Hf₄Sn₂SiGeO₁₆ (space group Pmmm) | BLYP | hole mass (harmonic mean over directions): 1.774 m_e
AuB₃As₃ (space group Pm) | SCAN | density of states within about 0.2 eV of the Fermi level: 0.209 states/eV per atom